Calculated properties

According to GGA-PBEsol, orthorhombic SrCuO2 (5 GPa) has a density of states N(E) averaged over approximately E_F ± 0.2 eV of 0.168 states/eV per atom.

At the revTPSS level, Ti2MoPt in P4/mmm, no. 123 shows a density of states N(E) averaged over approximately E_F ± 0.2 eV of 0.725 states/eV per atom.

At the rSCAN level, Hf5AlC2 in P-6m2, no. 187 shows a density of states N(E) averaged over approximately E_F ± 0.2 eV of 0.354 states/eV per atom.

According to rev-vdW-DF2, SeTe in C2/m, no. 12 ((001) biaxial strain, ε = +2%) has a density of states N(E) averaged over approximately E_F ± 0.2 eV of 0.368 states/eV per atom, an average Fermi velocity of 7.347 10⁵ m/s, a strain energy per atom of 3.559 meV atom⁻¹ and a mean in-plane stress σ_∥ (positive = tensile) of 0.927 GPa.